When a Cl atom (bonded to Ta, and to Ga of the surface) of intact adsorbed TaCl5 on bare a-InGaZnO₄ (coverage 0.86 per nm²) is calculated with PBEsol ΔSCF on r2SCAN+rVV10 geometries (remark: not checked against measurements; one small patch, and a learned potential made the glass; partly dissociated, with a bond stretched by over 18%; a bond of the surface opens), the Cl 2p3/2 CLS relative to gas-phase TaCl₅ (Cl bonded to Ta, averaged over 5 atoms) is -0.60 eV.
We ran r2SCAN ΔSCF on r2SCAN+rVV10 geometries on a Cl atom (bonded to Hf; Cl-Hf 2.33 Å) of intact adsorbed HfCl4 on non-passivated (11-20) surface of 4H-SiC (coverage 0.93 per nm²) (remark: not checked against measurements) and found that its Cl 2p3/2 BE shift (reference: Cl attached to Hf in HfCl₄ vapor) is -1.61 eV, its initial-state contribution to the Cl 2p3/2 core-level shift relative to Cl bonded to Hf in gas-phase HfCl₄ is -0.10 eV and its final-state component ΔE_final of the Cl 2p3/2 shift from Cl bonded to Hf in HfCl₄ gas is -1.51 eV.